Crystal & Case & Theory & Remark & Enthalpy relative to the separated reactants at 298 K [kJ/mol] \\
\hline
reactant complex of the gas-phase abstraction Rh(Me-amd)(CO)2 + H → Rh(CH3NC(CH3)NCH2)(CO)2 + H2 & doublet; Me-amd: N,N'-dimethylacetamidinate & ωB97M-V//ωB97X-D3(BJ) & not checked against measurements & -108.2 \\